DFT results

MgCdSn2As4 [I-4], temperature: 600 by Boltzmann equation in r²SCAN → directionally averaged lattice thermal conductivity κL at 600 K from the r2SCAN phonon BTE 3.76 W m-1 K-1, minimum over directions of the lattice thermal conductivity κl at 600 K from r2SCAN Boltzmann transport 3.69 W m-1 K-1, highest-to-lowest directional ratio of lattice thermal conductivity κl at 600 K obtained by solving the BTE with r2SCAN force constants 1.03, mean relative phonon linewidth at 600 K (BTE, r2SCAN) 2.37 %
CsYCdSe3 [Cmcm], temperature: 600 by Boltzmann equation in r²SCAN+rVV10 → directionally averaged lattice thermal conductivity κL at 600 K from the r2SCAN phonon BTE 0.69 W m-1 K-1, minimum over directions of the lattice thermal conductivity κl at 600 K from r2SCAN Boltzmann transport 0.34 W m-1 K-1, highest-to-lowest directional ratio of lattice thermal conductivity κl at 600 K obtained by solving the BTE with r2SCAN force constants 2.87, mean relative phonon linewidth at 600 K (BTE, r2SCAN) 4.83 %
SnSe2 [Fd-3m], temperature: 600 by Boltzmann equation in r²SCAN → directionally averaged lattice thermal conductivity κL at 600 K from the r2SCAN phonon BTE 1.87 W m-1 K-1, minimum over directions of the lattice thermal conductivity κl at 600 K from r2SCAN Boltzmann transport 1.87 W m-1 K-1, highest-to-lowest directional ratio of lattice thermal conductivity κl at 600 K obtained by solving the BTE with r2SCAN force constants 1.00, mean relative phonon linewidth at 600 K (BTE, r2SCAN) 3.68 %
CoMgSrN₂ [C2/m], temperature: 600 by Boltzmann equation in r²SCAN (remark: without scattering by spins) → directionally averaged lattice thermal conductivity κL at 600 K from the r2SCAN phonon BTE 3.78 W m-1 K-1, minimum over directions of the lattice thermal conductivity κl at 600 K from r2SCAN Boltzmann transport 3.08 W m-1 K-1, highest-to-lowest directional ratio of lattice thermal conductivity κl at 600 K obtained by solving the BTE with r2SCAN force constants 1.50
Ru₂DyB [Pnma], temperature: 600 by Boltzmann equation in r²SCAN (remark: without scattering by electrons; metallic, and in good metals electrons carry most of the heat; the lattice part leaves out scattering by electrons, so may be too high) → directionally averaged lattice thermal conductivity κL at 600 K from the r2SCAN phonon BTE 4.48 W m-1 K-1, minimum over directions of the lattice thermal conductivity κl at 600 K from r2SCAN Boltzmann transport 3.69 W m-1 K-1, highest-to-lowest directional ratio of lattice thermal conductivity κl at 600 K obtained by solving the BTE with r2SCAN force constants 1.63